First-principles data

* CoGeSm (space group #129): r²SCAN atomic volume 19.4 A^3/atom
* MnHfN2 (space group P2/c): r²SCAN theoretical E_gap 0.50 eV